{"compound": "Te", "space_group": "P3121", "system": "In substituting for Te, 1 in 27", "method": "PBEsol+D3(BJ)", "remark": "doubtful: it includes the strain energy of another functional's geometry", "substitutional energy [eV]": -0.55}
{"compound": "V4CoRh5Pt2", "space_group": "C2/m", "method": "MACE-MPA-0 (machine-learned potential)", "cell volume per atom [A^3/atom]": 13.9}
{"compound": "AsSe3Sn", "space_group": "#160", "system": "atomically thin sheet, 2L", "method": "HSE06+D3(BJ)", "WF [eV]": 5.19}
{"compound": "LaPt2Zn4", "space_group": "#136", "system": "(001) slab, 10.5 Å thick", "method": "DFT-PBEsol", "calculated bandgap [eV]": 0.00}
{"compound": "YCo3Ga2", "space_group": "P6/mmm", "system": "Zr substituting for Y (6-fold site), 1 in 6", "method": "hybrid DFT (HSE06)", "DOS within ~0.4 eV of E_F [states/eV per atom]": 0.305, "spin polarization near E_F [%]": 0.37, "net μ_spin per cell [μB]": 26.74, "largest local spin magnetic moment μ_spin [μB]": 2.111}
{"compound": "6R-Se2Ta", "space_group": "#160", "system": "substitutional yttrium on the tantalum site (YTa) (site 1 of 2), site fraction 1/8", "method": "hybrid DFT (HSE06)", "remark": "doubtful: it includes the strain energy of another functional's geometry", "substitutional energy [eV]": -1.57}
{"compound": "Ca3GaZn2", "space_group": "#123", "system": "(110) slab, 5.1 Å thick", "method": "DFT-PBEsol", "WF [eV]": 2.85}
{"compound": "EuFe2Si2", "space_group": "I4/mmm", "method": "DFT-PBEsol", "remark": "doubtful", "cell volume per atom [A^3/atom]": 15.1}
{"compound": "Al2CoO8Te", "space_group": "#65", "system": "(100) slab, 9.2 Å thick", "method": "HSE12s", "remark": "doubtful", "calculated bandgap [eV]": 1.02}
{"compound": "Y3Ru2Au", "space_group": "P4/mmm", "system": "(110) surface, 7.2 Å film", "method": "hybrid DFT (HSE06)", "calculated bandgap [eV]": 0.00}
{"compound": "AlRb6Sb3", "space_group": "#11", "system": "neutral interstitial rubidium (Rb_i), 40-atom host supercell, chemical potentials taken from the elemental phases", "method": "DFT (LDA)", "remark": "doubtful: it includes the strain energy of another functional's geometry", "energy of formation [eV]": 0.73}
{"compound": "Ge4SeTe3", "space_group": "P2/c", "system": "(010) surface, 16.5 Å film", "method": "DFT-PBEsol", "EA [eV]": 3.97}
{"compound": "CrHf2N3", "space_group": "#139", "system": "(001) slab, 13.1 Å thick", "method": "MS-B86bl", "net magnetic moment μ [μB/atom]": 0.46}
{"compound": "MgSeTe3Zn3", "space_group": "#25", "method": "MACE-MPA-0 (machine-learned potential)", "ΔH_f [eV atom⁻¹]": -0.66}
{"compound": "Ca2CuMg2Se5", "space_group": "#44", "method": "DFT (r2SCAN)", "remark": "doubtful: the cell and its end members may not have kept one structure", "ΔE_mix vs. Immm Mg4CuSe5 and Immm Ca4CuSe5 [meV atom⁻¹]": 30.71}
{"compound": "Al4Pt2TaTi", "space_group": "#25", "method": "DFT-PBEsol", "cell volume per atom [A^3/atom]": 15.5}